DFT results

GGA-PBEsol run on TiSnSe4 (P2/m), sheet, 1 layer (remark: doubtful: it includes the strain energy of another functional's geometry) finished: energy of formation = -0.7 eV per atom
MACE-MPA-0 (machine-learned potential) run on monoclinic CdMg2O3 (Cm) finished: energy of formation = -2.2 eV per atom
GGA-PBEsol run on hexagonal Y4AsPSe3 (P-6m2) finished: energy of formation = -1.4 eV per atom
MACE-MPA-0 (machine-learned potential) run on rhombohedral SnHfO3 (R-3) (remark: doubtful: it includes the strain energy of another functional's geometry) finished: energy of formation = -2.7 eV per atom
r²SCAN run on rhombohedral BaSrTi2O6 (R3m) finished: energy of formation = -3.4 eV per atom
PET-MAD-S 1.6 (machine-learned potential) run on β-Ge3N4 finished: energy of formation = -0.2 eV per atom [observed: Ge3N4 (phase not stated): formation enthalpy -65.3 kJ/mol (298 K)]
GGA-PBE run on CsZnBAs2O8 (P-1) (remark: doubtful: it includes the strain energy of another functional's geometry) finished: energy of formation = -1.6 eV per atom
SevenNet-l3i5 (machine-learned potential) run on orthorhombic GeSi2C2Sn (Imm2) finished: energy of formation = 0.2 eV per atom